Computed values

At the r²SCAN+rVV10 level, CuCo2P2N5 [Cmc21] shows a spin-phonon shift Δωs-ph at q = 0 of 27 1/cm and a wavenumber of the softest optical mode at Γ across the two spin configurations of 90 1/cm. According to r²SCAN+rVV10, tetragonal KMn2HTe2 [#123] has a spin-phonon shift Δωs-ph at q = 0 of 75 1/cm and a wavenumber of the softest optical mode at Γ across the two spin configurations of 72 1/cm.